First-principles data

Q: What does PET-OMat-S+D3(BJ) (machine-learned potential) give for SrNa2I4 (C2/m, no. 12)?
A: The average volume per atom is 38.5 Å³/atom.